First-principles data

| crystal | space group | method | result |
|---|---|---|---|
| hexagonal TaW3Se8 | P-6m2 | r²SCAN+D3(BJ) | density 9.025 g/cm³; mean distance to the nearest neighbour 2.545 Å; lattice constant a 3.338 Å; lattice constant c 26.01 Å; mean distance from the Ta site to its 6 nearest neighbours 2.568 Å |
| trigonal WMnSrO6 | P312 | PBEsol | density 5.897 g/cm³; mean distance to the nearest neighbour 1.966 Å; lattice constant a 5.069 Å; lattice constant c 5.346 Å; mean distance from the W site to its 6 nearest neighbours 1.923 Å |